Computed values

## In2TeSe (P-6m2), +1.5% biaxial strain in the (0001) plane
r2SCAN+D3(BJ) results
average volume per atom: 33.5 Å3/atom

## PdNiGe (P4/nmm), +3% biaxial strain in the (001) plane
PBEsol results
ε_zz (z normal to the (001) plane): -2.547 %

## MgCdZnO3 (Imm2)
MACE-MPA-0 (machine-learned potential) results
remark: without LO-TO splitting
maximum zone-center phonon frequency (no LO-TO splitting): 534 cm^-1

## Cs2ClI (R-3m)
MACE-MPA-0 (machine-learned potential) results
G_H: 2.81 GPa
Young's modulus (Voigt–Reuss–Hill average): 7.50 GPa
elastic stiffness coefficient c11: 11.98 GPa
elastic stiffness coefficient c12: 5.35 GPa
elastic stiffness coefficient c13: 6.24 GPa
elastic stiffness coefficient c33: 9.01 GPa